Computed values

crystal; space group; case; functional; result
Ti3GaB; Cmcm, #63; -; DFT-r2SCAN; "DOS within ~0.4 eV of EF 0.710 states/eV per atom; frequency of the highest optical mode at Γ in the computed cell 619.8 cm⁻¹"
MgLu3O; Pm-3m, #221; -; PBEsol+SOC; DOS within ~0.4 eV of EF 0.664 states/eV per atom
TaWMo2S8; P3m1, #156; +1.5% equibiaxial strain in (0001), other strain components zero; HISS; DOS within ~0.4 eV of EF 0.150 states/eV per atom
ZrTiCo6Al4; I4/mmm, #139; -; optB88-vdW; "DOS within ~0.4 eV of EF 0.692 states/eV per atom; electron spin polarization in an energy window around EF 16.84 %; largest atomic spin magnetic moment 0.418 Bohr magnetons"